At the r2SCAN+rVV10 level, TlHgBr3 (P21/m) shows an EFG V$_{zz}$ (Hg) of -37.4 ×10²¹ V/m², an EFG asymmetry parameter η at the Hg site of 0.18, an absolute value of the nuclear quadrupole coupling constant of mercury of 350 MHz and a highest NQR transition frequency for Hg of 176 MHz.

According to r2SCAN meta-GGA, InIrCe (P$\bar{6}$2m) has an EFG V$_{zz}$ (In) of 3.36 ×10²¹ V/m², an EFG asymmetry parameter η at the In site of 0.02, an absolute value of the nuclear quadrupole coupling constant of indium of 62.8 MHz and a highest NQR transition frequency for In of 10.5 MHz.

According to r2SCAN meta-GGA, Al$_{5}$PtRhCa (Imm2) has an EFG V$_{zz}$ (Pt) of 10.2 ×10²¹ V/m² and an EFG asymmetry parameter η at the Pt site of 0.69.

According to r2SCAN + SOC, Fe$_{5}$As (Cmmm) has a m$_{orb}$(As) for M ∥ a of 0.002 Bohr magnetons.